Computed values

[LDA] HgMgSe2 [R3m, #160]: formation energy = -0.73 eV/atom
[PBEsol] Rb2SiF6 [Fm-3m, #225]: formation energy = -3.20 eV/atom; vs experimental value: formation enthalpy -2838 kJ/mol (single crystal, 298 K)